Formula & Case & Theory & Remark & Binding energy (positive if bound) relative to interstitial H 2.8 Å into the amorphous SiO2 (Fermi level at the VBM of orthorhombic Hf0.5Zr0.5O2) [eV] \\
\hline
an O vacancy with added H near the interface of orthorhombic Hf0.5Zr0.5O2(100) on amorphous SiO2 & 5.7 Å into the amorphous SiO2 from interface 1 & DFT-HSE06 & one site in one model; includes a wider rearrangement of the stack; the passivant doesn't stay bonded at the defect; not checked against measurements & -1.15 \\